amorphous HfO2 with 6.7 OH per 100 Å² of surface, reaction Mo(cht)(CO)3 → Mo(cht)(CO)2* + CO (Mo(cht)(CO)3 = tricarbonyl(cycloheptatriene)molybdenum), 1.19 nm² cell, gas at 10 Pa / transition-state theory on r²SCAN+rVV10 (remark: this method missed its lab check on sticking probabilities; one patch of a glass that a learned potential made; the saddle may be that of another motion) / Arrhenius activation energy of the reaction from the adsorbed state (250 °C): 1.60 eV / log10 of the prefactor of the reaction from the adsorbed state in s⁻¹ (250 °C): 12.0 / log10 of the rate constant of the reaction from the adsorbed state in s⁻¹ (250 °C): -3.4 / log10 of the reverse rate constant in s⁻¹ (250 °C): 6.6 / log10 of the reaction probability per collision (250 °C): -11.1
low-cristobalite SiO2(101) carrying 4.9 surface-bound Cl per nm², reaction Cl* + MoOCl4 → MoOCl5* (bound by one of its O in the place of that Cl), 1.63 nm² cell, gas at 10 Pa / transition-state theory on rev-vdW-DF2//r²SCAN+rVV10 (remark: this method missed its lab check on sticking probabilities; with estimated vibrations) / Arrhenius activation energy of the reaction from the adsorbed state (250 °C): 1.31 eV / log10 of the rate constant of the reaction from the adsorbed state in s⁻¹ (250 °C): -1.3 / log10 of the reverse rate constant in s⁻¹ (250 °C): 2.0 / log10 of the forward rate per site in s⁻¹, ignoring the reverse reaction (250 °C): -11.1